DFT results

At the r²SCAN level, interstitial S (Sᵢ) diffusion in Si2 Zr1 in Cmcm, #63 (highest transition state on the 3D diffusion pathway, S neighbors Si ×2 and Zr ×4, host Si moved off-lattice, with S dislodging one Si and taking its place in the equilibrium geometry) shows a nearest S–Si separation of 2.10 Å, a nearest S–Zr separation of 2.58 Å, a S–vacancy distance (vacancy on the nearest ideal Si site) of 1.02 Å and a jump length of S of 2.66 Å.